With PET-OMat-S (machine-learned potential), we obtain for Pd6AlIn (R-3m) (2 + 2 superlattice) a formation energy per atom of -0.52 eV atom⁻¹.
When La2Se3 (I-43d) is measured, the formation enthalpy is -933.5 kJ/mol. With PBEsol+D3(BJ), we obtain for monoclinic La2Se3 (P2_1/m) (remark: doubtful: it includes the strain energy of another functional's geometry) a formation energy per atom of -1.94 eV atom⁻¹.
Calculations on Cr2P (Fm-3m) with PET-OMat-S (machine-learned potential) yield a formation energy per atom of -0.13 eV atom⁻¹.
Calculations on orthorhombic GeSiTiZr (Pmmm) (1/1 superlattice) with DFT (PBEsol) yield a formation energy per atom of -0.58 eV atom⁻¹.
With vdW-DF-cx, we obtain for V2RuPt (Pmmm) (4 + 4 superlattice) (remark: doubtful: it includes the strain energy of another functional's geometry) a formation energy per atom of -0.33 eV atom⁻¹.
Calculations on monoclinic CsGdSSe (P2/c) (2/2 superlattice) with DFT (PBEsol) yield a formation energy per atom of -1.82 eV atom⁻¹.
Calculations on monoclinic BaBiPt2Sb (P2_1/m) with DFT-LDA (remark: doubtful: it includes the strain energy of another functional's geometry) yield a formation energy per atom of -0.68 eV atom⁻¹.
With PET-MAD-S 1.6 (machine-learned potential), we obtain for trigonal AlC2InV4 (P-3m1) (2/2 superlattice) a formation energy per atom of -0.52 eV atom⁻¹.
Calculations on trigonal AgAlGaHgO4 (P3m1) (1/1 superlattice) with WC (remark: doubtful: it includes the strain energy of another functional's geometry) yield a formation energy per atom of -1.65 eV atom⁻¹.
Calculations on monoclinic S2Se2TiZr (Cm) (1/1 superlattice) with HSE06+D3(BJ) yield a formation energy per atom of -1.55 eV atom⁻¹.
Calculations on tetragonal CoMnN2 (P-4m2) (2/2 superlattice) with DFT (PBEsol) yield a formation energy per atom of -0.29 eV atom⁻¹.
Calculations on cubic AlNiPdTi (F-43m) with r2SCAN meta-GGA yield a formation energy per atom of -0.68 eV atom⁻¹.